DFT results

## a single Ru adatom on Mo(110), with half a layer of O in threefold hollows (2×1)
r2SCAN+rVV10 results
shortest interatomic distance to Mo at the top of the lowest hopping barrier: 2.24 Å
height h at the TS of the most favorable hop, above the top atom of the clean surface: 0.70 Å
Bader charge at the transition state for the most favourable hop: -0.19 e
adatom local spin magnetic moment, magnitude, by Hirshfeld analysis at the saddle of the minimum-barrier hop: 0.84 μB